Computed values

RbTlO2 (R3m); SOGGA; volume per atom 16.6 Å³ per atom